With derived from a search for surface states (r2SCAN+rVV10), we obtain for CdZnTe2 (#115) (remark: may differ on a face or cut of like energy) a share of the crystal's semilocal gap that the face keeps of 99 %.

With derived from a search for surface states (r2SCAN), we obtain for wurtzite InP (P63mc) (remark: may differ on a face or cut of like energy) a share of the crystal's semilocal gap that the face keeps of 100 %.

Calculations on BaCu2O2 (#141) with derived from a search for surface states (r2SCAN) yield a share of the crystal's semilocal gap that the face keeps of 83 %.

Calculations on chalcopyrite zinc tin phosphide with derived from a search for surface states (r2SCAN) (remark: may differ on a face or cut of like energy) yield a share of the crystal's semilocal gap that the face keeps of 68 %.

Calculations on Cu2Al2Te3Se (C2) with derived from a search for surface states (r2SCAN+rVV10) (remark: may differ on a face or cut of like energy) yield a share of the crystal's semilocal gap that the face keeps of 75 %.

With derived from a search for surface states (r2SCAN), we obtain for BaHf4N6 (Cmcm) a share of the crystal's semilocal gap that the face keeps of 65 %.

With derived from a search for surface states (r2SCAN), we obtain for AgMgGaSe3 (#20) (remark: may differ on a face or cut of like energy) a share of the crystal's semilocal gap that the face keeps of 100 %.

With derived from a search for surface states (r2SCAN), we obtain for tribarium tungstate (#225) (remark: a learned potential puts a cut that couldn't be used 0.20 J/m² lower; the crystal distorts in a learned potential) a share of the crystal's semilocal gap that the face keeps of 83 %.